Task: estimate the rev-vdW-DF2 result for formation of cyclo[CCCHCHCCHCHCH]* and H* from cyclo[CCCH2CHCHCCHCH]* on the Rh(111) facet.
Answer: C-H distance in the transition state (breaking bond) 1.48 Å, magnitude of the transition state's imaginary frequency (rigid slab) 856 cm-1, net Bader charge on the adsorbate in the transition state -0.47 e and zero-point correction to the forward barrier -0.13 eV

Q: What does ωB97M(2)//PBE0-D3(BJ) give for the gas-phase reaction MnCp2 + H2O → MnCp(OH) + CpH (remark: not checked against measurements; a ground state's spin is unsure)?
A: The reaction enthalpy at 298 K is 39.8 kJ/mol.